Simulation summary

Crystal & Symmetry & Method & Volume [Å³ per atom] \\
\hline
CoSnTa$_{2}$O$_{8}$ & Cmcm & r2SCAN+U & 11.7 \\
TlAsO$_{2}$ & Pbcm & r2SCAN & 20.2 \\
Rb$_{10}$Pt$_{9}$S$_{14}$ & R3m & r2SCAN & 28.2 \\
Mg$_{3}$ZnO$_{4}$ & Pm-3m & r2SCAN & 9.4 \\
Mg$_{2}$TiH$_{6}$ & P-3m1 & r2SCAN & 8.8 \\
Nb$_{6}$InSi & F4$_{1}$32 & r2SCAN & 17.8 \\
Na$_{4}$Li$_{2}$GeSbS$_{2}$ & I4/mmm & vdW-DF3-opt2 & 20.7 \\
Na$_{2}$HgSnS$_{4}$ & I-4 & r2SCAN & 27.0 \\